Calculated properties

With DFT-LDA, we obtain for F_i⁰ in NaInGe2O6 pyroxene (40 atoms per supercell) a total magnetization of the cell of 1 μ_B and a largest local spin magnetic moment μ_spin of 0.763 μ_B.

With DFT-LDA, we obtain for Os_i⁰ in cubic Sr2OsH6 [No. 225] (72 atoms per supercell) (remark: doubtful: the moment doesn't fit the electron count, so bands are partly filled on this k-mesh) a total magnetization of the cell of 0.556 μ_B and a largest local spin magnetic moment μ_spin of 0.230 μ_B.